DFT results

DFT-r2SCAN predicts that the (111) surface plane of YAl (Pm$\bar{3}$m) has a surface energy σ of 1.28 J/m2.